When CdSb$_{2}$ [I4$_{1}$22] ((110)-plane biaxial strain: +0.75%) is calculated with DFT (r2SCAN), the out-of-plane strain ε$_{⊥}$ for the (110) orientation is -0.403 %.